First-principles data

1. Hf-OFF zeolite with 0 Ge atoms: the DFT code (rVV10) host–guest binding energy for H$_2$O 73.0 kJ mol⁻¹, host–guest binding energy for CH$_3$CN 104 kJ mol⁻¹, ρ 1.73 g/cm3, largest free sphere diameter 6.0 Å